Calculated properties

PBEsol on HSE06 geometries run on wurtzite aluminum nitride [P63mc], Ge_N, charge 0, spin 1/2, about C1 symmetry, nucleus: Al with 4 N at 1.87 to 1.90 Å, 4.83 Å from the atom with the most spin (remark: the sign means little, as η is near 1) finished: ²⁷Al quadrupolar coupling constant = 2.12 MHz
r²SCAN on HSE06 geometries run on alpha-alumina [R-3c], H_i–V_O complex, charge 0, spin 1/2, about C1 symmetry, nucleus: Al with 5 O at 1.87 to 2.02 Å, with the most spin (remark: this charge is never the stable one) finished: ²⁷Al quadrupolar coupling constant = -5.65 MHz, integrated spin magnetization in the atom's Voronoi volume = 0.275 electrons